Calculated properties

| Compound | Symmetry | Case | Method | Remark | Result |
|---|---|---|---|---|---|
| amorphous In-Ga oxide (In:Ga = 3:1) | - | In atom (neighbours O at 2.06, 2.06, 2.20, 2.22, 2.37 and 2.58 Å; nearest metal Ga at 3.05 Å; 4.5 Å from the defect) at an O vacancy (charge +1; the missing O was bonded to 3 In and 1 Ga; nearest metals Ga at 1.7 Å, In at 1.9 Å, In at 2.4 Å, In at 3.2 Å and Ga at 3.4 Å) | r²SCAN | a learned potential made the glass; it may ionize in a larger cell; this form is never the stable one in HSE06 | net s spin on the atom (in its PAW sphere) 0.006 electrons; net p spin on the atom (in its PAW sphere) 0.003 electrons; net d spin on the atom (in its PAW sphere) 0.002 electrons |
| low-density SiO2 glass | - | one CO molecule, TS geometry at one supercell's bottleneck, ringed by 9 Si and 9 O atoms and centred 2.88 Å from the nearest atom of the empty host, with a closest C–O contact of 2.85 Å | r2SCAN+rVV10 | the glass is a bond-switching model | Bader charge of the molecule -0.01 e; bond length in the molecule 1.138 Å; largest displacement of an atom of the glass 0.11 Å; strain energy of the glass 0.02 eV |
| Ti3SiC2 | P63/mmc | r2SCAN structure | LAK | - | ballistic conductance per area (across the (0001) plane) 0.482 ×10¹⁵ S/m²; ballistic conductance per area (across the (10-10) plane) 0.472 ×10¹⁵ S/m²; ballistic conductance per area (across the (11-20) plane) 0.475 ×10¹⁵ S/m²; ballistic conductance per area (across the (10-11) plane) 0.482 ×10¹⁵ S/m² |
| Cu diffusion along the Σ3 (111)[1-10] symmetric tilt grain boundary in fcc Al | - | - | r²SCAN | this method missed its lab check | energy of the substitutional Cu above the most stable state of Cu there 0.00 eV; energy of the pair of substitutional Cu and a vacancy on Al sites above the most stable state of Cu there 0.67 eV; energy of the Cu interstitial or interstitialcy above the most stable state of Cu there 1.64 eV |